{"formula": "Zr2Hf2CN3", "sg": "Pmm2, #25", "xc": "WC", "density of states within about 0.2 eV of the Fermi energy [states/eV per atom]": 0.301}